Calculated properties

Co2Cu7 (P-31m) by MACE-MPA-0 (machine-learned potential) => volume 11.7 Å³/atom
tetragonal Ti$_5$CuNi$_2$ (P4$_2$/mmc, No. 131) by HSE (remark: doubtful: it includes the strain energy of another functional's geometry) => energy of formation -0.02 eV/atom